We ran r2SCAN+rVV10 on BaRh2Sb2 (C2/c) and found that its ΔE$_f$ is -0.81 eV/atom.
We ran r²SCAN on the (010) surface of LiAlW2N4 (Pnnm) and found that its specific surface energy is 2.87 J m⁻².
We ran RPBE on the (001) surface of Y6NiGa3Ge2 (P21/m) (remark: on (001), next to Ni and Y) and found that its RPBE energy barrier for N$_2$ dissociation from the molecularly adsorbed state is 1.17 eV and its RPBE dissociative adsorption energy of N$_2$ (adjacent fragments) is -2.82 eV.
We ran HSE on triclinic PbBi$_5$O$_7$(NO$_3$)$_4$F (#1) and found that its calculated smallest direct band-gap energy E$_g$,dir is 2.75 eV and its calculated E$_g$ (with SOC) is 2.31 eV.
We ran r²SCAN on cubic ThMnCu$_4$ (#216) and found that its ferromagnetic stabilization energy relative to the lowest competing magnetic order is -9 meV per magnetic atom.
We ran r2SCAN+U on a neutral silicon vacancy in triclinic Na$_2$Ca$_6$Mn$_8$Si$_{15}$H$_3$O$_{42}$(BO$_3$) (#1) (Si-rich limit) and found that its energy of formation is 0.87 eV.
We ran GGA-PBEsol on cubic Ti$_3$Os$_4$Ge (#229) and found that its volume per atom is 14.1 Å³/atom.
We ran r²SCAN on tetragonal Mg$_2$Rh$_2$PtBi (#129) and found that its volume per atom is 18.7 Å³/atom.
We ran HSE on BeAlAsTe (Pca21) and found that its calculated smallest direct band-gap energy E$_g$,dir is 2.55 eV, its calculated E$_g$ (with SOC) is 2.32 eV, its mass per unit volume is 4.37 g/cm^3 and its energy relative to the most stable decomposition products is 23 meV atom⁻¹.
We ran r2SCAN+rVV10 on tetragonal CsHf$_6$Te$_2$ (#139) and found that its shear modulus μ is 41 GPa and its E is 102 GPa.
We ran r2SCAN+rVV10 on monoclinic Cs$_2$LiAlAsP (#12) and found that its volume per atom is 27.5 Å³/atom.
When triclinic ThPa$_3$V$_5$Si$_3$O$_{28}$ (#1) is calculated with r²SCAN, the ΔE$_f$ is -3.08 eV/atom.